{"compound": "Cu3SiTe", "space_group": "R-3m, no. 166", "method": "r²SCAN+rVV10", "mass per unit volume [g/cc]": 7.00, "energy relative to competing phases [meV per atom]": 142, "atomization energy per atom [eV/atom]": 3.90, "N(E_F) [per eV per atom]": 0.28}
{"compound": "Y3ScSi3", "space_group": "P6_3/mcm, no. 193", "method": "r²SCAN", "formation energy from the elements [eV/atom]": -0.67}
{"compound": "CuPd2F6", "space_group": "Pbca, no. 61", "method": "r²SCAN+rVV10", "total magnetic moment per atom [μ_B/atom]": 0.00}
{"compound": "CuCoO2", "space_group": "P-1, no. 2", "method": "r²SCAN+U", "shear modulus [GPa]": 25, "Young modulus [GPa]": 69}
{"compound": "LaSi3As5", "space_group": "P1, no. 1", "method": "r²SCAN+rVV10", "V/N [Å³/atom]": 23.9}
{"compound": "Ag11Mg11Fe3AlO3F39", "space_group": "P3, no. 143", "method": "HSE", "calculated E_g (direct) [eV]": 3.29}
{"compound": "Ni2Cr2Se5", "space_group": "C2/m, no. 12", "method": "r²SCAN+rVV10", "remark": "the magnetic order is undecided", "highest magnetic moment on any atom [μB]": 2.94, "net magnetization [T]": 0.43, "spin polarization ratio at the Fermi energy (absolute value) [%]": 87}
{"compound": "CuSc2O4", "space_group": "P21/m", "method": "r²SCAN", "mass per unit volume [g/cc]": 4.36, "energy relative to competing phases [meV per atom]": 141, "atomization energy per atom [eV/atom]": 6.16}
{"compound": "MnTeO4", "space_group": "I4_1md, no. 109", "method": "r²SCAN+U", "remark": "the magnetic order is undecided", "total magnetic moment per atom [μ_B/atom]": 0.77}
{"compound": "BaFe2Al9", "space_group": "P6/mmm", "method": "r²SCAN", "mass per unit volume [g/cc]": 3.76, "energy relative to competing phases [meV per atom]": -11, "atomization energy per atom [eV/atom]": 3.91, "N(E_F) [per eV per atom]": 0.46, "experiment": "density 3.64 g/cm³ (single crystal, measured density)"}
{"compound": "W3MnSi8 (111)", "space_group": "P4/mmm, no. 123", "method": "r²SCAN", "work function [eV]": 5.06}
{"compound": "Sn2NbSiS6", "space_group": "P2_1, no. 4", "method": "r²SCAN+rVV10", "V/N [Å³/atom]": 23.6}
{"compound": "B5O3N3", "space_group": "Cc, no. 9", "method": "r²SCAN", "formation energy from the elements [eV/atom]": -1.88}
{"compound": "Ru2VO4F2", "space_group": "Pc", "method": "r²SCAN+U", "remark": "the magnetic order is undecided", "highest magnetic moment on any atom [μB]": 1.58, "net magnetization [T]": 0.00, "spin polarization ratio at the Fermi energy (absolute value) [%]": 0.00, "energy of the lowest non-ferromagnetic order relative to the ferromagnetic state [meV per magnetic atom]": -3}
{"compound": "Fe7As17", "space_group": "C2/m", "system": "(110) surface", "method": "r²SCAN", "work function [eV]": 4.78}
{"compound": "Sc3Ge2", "space_group": "Pnma, no. 62", "method": "r²SCAN", "formation energy from the elements [eV/atom]": -0.81}
{"compound": "β-aluminum titanate", "method": "r²SCANh", "formation energy from the elements [eV/atom]": -3.33, "experiment": "formation enthalpy -629.9 kcal/mol, or -3.414 eV/atom (298 K)"}
{"compound": "SrLa2CoO6", "space_group": "P-1", "method": "r²SCAN+U", "mass per unit volume [g/cc]": 5.84, "energy relative to competing phases [meV per atom]": 65}
{"compound": "NiAg3", "space_group": "P4/nmm, no. 129", "method": "r²SCAN", "mass per unit volume [g/cc]": 10.18, "energy relative to competing phases [meV per atom]": 66, "atomization energy per atom [eV/atom]": 3.25, "N(E_F) [per eV per atom]": 0.50}
{"compound": "CsFeMoO5", "space_group": "Pnma, no. 62", "method": "r²SCANh", "formation energy from the elements [eV/atom]": -2.06}
{"compound": "HfFeCoH3", "space_group": "C2, no. 5", "method": "GGA-PBEsol", "mass per unit volume [g/cc]": 10.35, "energy relative to competing phases [meV per atom]": 146, "N(E_F) [per eV per atom]": 0.57}
{"compound": "ZnMo2O5", "space_group": "P3m1, no. 156", "method": "r²SCAN+U", "highest magnetic moment on any atom [μB]": 1.14, "net magnetization [T]": 0.00, "energy of the lowest non-ferromagnetic order relative to the ferromagnetic state [meV per magnetic atom]": -5}
{"compound": "ThVO4", "space_group": "I41/a", "method": "HSE", "elastic modulus E at the HSE06 level [GPa]": 147, "HSE06 shear modulus G [GPa]": 54, "volumetric elastic modulus [GPa]": 184}
{"compound": "FeNb2O7", "space_group": "P-1, no. 2", "method": "r²SCAN+U+rVV10", "formation energy from the elements [eV/atom]": -2.46}